DFT results

DFT-PBEsol run on rhombohedral Hf5CN4 (space group R-3m) finished: E_f = -1.81 eV per atom